First-principles data

| Crystal | Symmetry | System | observed | Functional | Result |
|---|---|---|---|---|---|
| face-centered cubic Pt | - | P = 5 GPa | Pt (cubic, Fm-3m) at ambient pressure: a = 3.923 Å (300 K); Pt (fc cubic, Fm-3m) at ambient pressure: density = 21.5 g/cm³ (293 K) | DFT-r2SCAN | lattice parameter a 3.921 Å; ρ_calc 21.50 g/cm³; mean NN distance 2.772 Å; shortest center-to-vertex distance in the Pt coordination polyhedron 2.772 Å; longest Pt bond length in the first coordination shell 2.772 Å; relative change in volume ΔV/V_0 -1.732 % |
| Pb2ZrSnO6 | No. 99 | - | - | DFT-r2SCAN | lattice parameter a 4.133 Å; c lattice constant 8.314 Å; ρ_calc 8.422 g/cm³; mean NN distance 2.148 Å |